{"formula": "HfRh6Si4", "sg": "P-6m2", "xc": "r²SCAN", "bulk modulus B [GPa]": 238}